Calculated properties

| crystal | space group | system | method | remark | result | observed |
|---|---|---|---|---|---|---|
| C6Br6 | P2_1/c | +0.75% isotropic strain within the (100) plane | rVV10 | - | theoretical electronic band gap 2.06 eV | - |
| YCo2P2 | P4/nmm | - | PET-OMat-S (machine-learned potential) | - | volume 13.9 A^3/atom | - |
| V2MoPb | Ama2 | - | DFT-PBEsol | - | formation enthalpy 0.20 eV per atom | - |
| InSnCu2 | P-3m1 | 75% unlike-species pairs, P-3m1 ordering | DFT-PBEsol | - | volume 18.2 A^3/atom | - |
| UPO | P4/nmm | - | SevenNet-l3i5 (machine-learned potential) | - | wavenumber of the lowest-lying optical phonon at the Brillouin zone centre (negative if imaginary) -283.1 1/cm | - |
| NiCo2 | Fd-3m | - | BEEF-vdW | - | formation enthalpy 0.21 eV per atom | - |
| Ti5Co4Al | P4/mmm | - | DFT (LDA) | doubtful: it relaxed to a cell whose proportions differ from the given one's by over 8% | electronic density of states near the Fermi level (within about 0.2 eV) 1.219 states/eV per atom; max. atomic spin moment m_s 0.000 μB | - |
| Ag4Al3GaTe8 | Cm | - | SevenNet-l3i5 (machine-learned potential) | - | volume 31.8 A^3/atom | - |
| CrZn | P4/nmm | - | DFT-r2SCAN | - | bulk elastic modulus 160 GPa | - |
| PtCu6Pb | P-6m2 | - | DFT-HSE06 | - | theoretical electronic band gap 0.00 eV | - |
| AuCrTe2 | Cm | in the unit cell of AgCrTe2 | N12 | - | electronic density of states near the Fermi level (within about 0.4 eV) 0.379 states/eV per atom; max. atomic spin moment m_s 2.878 μB | - |
| Mg4ZnSeTe4 | Cm | +2.25% biaxial strain in the (001) plane, other dimensions held | DFT-HSE06 | - | electron effective mass m* 0.17 m_0 | - |
| Sc2Ru4GaIn | P4/mmm | - | PET-MAD-S 1.6 (machine-learned potential) | - | bulk elastic modulus 162 GPa | - |
| NbNi4Co | F-43m | - | DFT-HSE06 | doubtful | volume 11.9 A^3/atom | - |
| tetragonal calcium titanate perovskite | - | -0.75% [001] uniaxial strain | SCAN0 | - | theoretical electronic band gap 4.90 eV | unstrained CaTiO3 (Pnma): band gap 3.5 eV (approximate value) |
| CaSnTeO6 | P312 | +3% uniaxial strain along [1-100] | DFT-PBEsol | - | electron effective mass m* 0.40 m_0 | - |